Cs2SeF4Cl2 (I4/m)
functional: PBEsol
lattice constant a: 7.239 Å
lattice constant c: 9.765 Å

4Hb-tantalum(IV) sulfide (P63/mmc), Li at the Ta position (site 2 of 2), 1 in 12
functional: r2SCAN+D3(BJ)
density of states within about 0.4 eV of the Fermi level: 0.448 states/eV per atom

L12 AuCu3 (311) surface, 4.5 Å film
functional: r2SCAN+SOC
density of states within about 0.2 eV of the Fermi level: 0.328 states/eV per atom

CaPdAuAg (I-4m2)
functional: HSE06
remark: doubtful: it includes the strain energy of another functional's geometry
energy of formation: -0.51 eV/atom

ScPt2Zn2Ga2 (R-3m)
functional: PBEsol
volume: 16.0 Å³/atom

Cd4S3Se (110) surface (Pmn21), 10.9 Å film
functional: vdW-DF2
ionization energy: 6.25 eV

SrAu2Zn2 (I4/mmm)
functional: PBEsol+D3(BJ)
theoretical band gap: 0.00 eV

yttrium(III) bromide (R-3), isolated sheet, 1 layer
functional: HSE06+D3(BJ)
theoretical smallest direct gap: 5.340 eV

Ga2Al4N5As (Cm), neutral vacancy on the N sublattice (site 3 of 5), 24-atom cell, from the pure elements
functional: LDA
remark: doubtful: it includes the strain energy of another functional's geometry
defect formation energy: 2.78 eV

MgMn2O8 (P-3m1), isolated sheet, 1 layer
functional: rVV10
cleavage energy: 0.33 J/m2

Ir2NiCu2Al5 (Amm2)
functional: PBEsol
theoretical band gap: 0.00 eV

Zr3Zn4Se (I4/mcm), P at the Se position, 1 in 4
functional: PBEsol
density of states within about 0.4 eV of the Fermi level: 0.484 states/eV per atom